DFT results

Task: estimate the r²SCAN result for orthorhombic Sr2Mn2SnGe (space group Imma) (remark: not the ground state; doubtful).
Answer: elastic Debye temperature 270.7 K

Q: What does DFT-LDA give for MgPbSSe (space group P-6m2)?
A: The elastic Debye temperature is 248.8 K.

Q: What does GGA-PBEsol give for orthorhombic WIn2SbO8 (space group Cmmm)?
A: The elastic Debye temperature is 460.4 K.

Q: What does GGA-PBEsol give for tetragonal WIr2Ni (space group I4/mmm)?
A: The elastic Debye temperature is 406.7 K.

Task: estimate the PBEsol0 result for Ag2CdSiSe2Te2 (space group C2).
Answer: elastic Debye temperature 186.9 K

Q: What does GGA-PBEsol give for trigonal Ga2Al4N5P (space group P3m1)?
A: The elastic Debye temperature is 652.2 K.

Task: estimate the GGA-PBEsol result for orthorhombic KCa2TaO5 (space group Immm).
Answer: elastic Debye temperature 478.1 K

Q: What does GGA-PBEsol give for orthorhombic TaWNb4 (space group Cmmm)?
A: The elastic Debye temperature is 260.8 K.

Q: What does GGA-PBEsol give for PtAu3 (space group P4/mmm)?
A: The elastic Debye temperature is 167.5 K.

Task: estimate the PET-MAD-S 1.6 (machine-learned potential) result for orthorhombic BAl3P3Sb (space group Pmm2).
Answer: elastic Debye temperature 452.4 K

Task: estimate the GGA-PBEsol result for rhombohedral GaAl2BSb4 (space group R3m).
Answer: elastic Debye temperature 288.5 K

Task: estimate the GGA-PBEsol result for orthorhombic TaWNb2P4 (space group Fmm2).
Answer: elastic Debye temperature 515.2 K